Calculated properties

Formula & Symmetry & Theory & Remark & Result & observed \\
\hline
Rb3TaO4 & Cmc21 & r2SCAN+rVV10 & - & theoretical bandgap 3.91 eV & - \\
δ-Ga$_{3}$Ni$_{5}$ & - & r2SCAN & - & theoretical bandgap 0.00 eV & - \\
ThLiSb & I4/mmm & r2SCAN & - & net spin moment 0.00 Bohr magnetons per atom & - \\
SnCaTl$_{2}$S$_{3}$ & R3m & r2SCAN+rVV10 & - & formation energy -1.00 eV/atom & - \\
MgKSiP$_{2}$ & C2/m & r2SCAN+rVV10 with independent particles and r2SCAN+rVV10's gap & - & independent-particle electronic dielectric constant 8.00; polarization anisotropy of the absorption onset 0.73 eV & - \\
PbPt$_{2}$Sb & P$\bar{6}$m2 & r2SCAN & - & flat-surface absorptance averaged over the solar spectrum 31 %; quasi-static Q$_{LSPR}$ (−ε$_{1}$/ε$_{2}$) at 633 nm 0.92; R(633 nm) 73 %; visible light transmission (VLT) at 10 nm film thickness 25 % & - \\
PtRhRe & Pnma & r2SCAN & - & V/N 14.3 Å³ per atom & - \\
Pd$_{4}$Tb$_{2}$AsP$_{3}$ & P4mm & r2SCAN & 4f moments left out & net spin moment 0.00 Bohr magnetons per atom & - \\
CaI$_{2}$ & Pnnm & r2SCAN+rVV10 & - & density 4.02 g/cm³; energy relative to competing phases 34 meV/atom; cohesive energy of the solid 3.52 eV/atom & CaI2 (P-3m1): density = 3956 kg/m³ (298 K), cohesive energy = 3.18 eV per atom (heats of formation) \\
Ba2GaSn3H & P3m1 & r2SCAN+rVV10 & - & formation energy -0.67 eV/atom & - \\
Ni$_{2}$ScLuB$_{8}$ & Amm2 & r2SCAN & - & net spin moment 0.00 Bohr magnetons per atom & - \\
CuRbTeS$_{3}$ & P2$_{1}$/m & r2SCAN & - & density 3.47 g/cm³; energy relative to competing phases 75 meV/atom; cohesive energy of the solid 3.09 eV/atom & - \\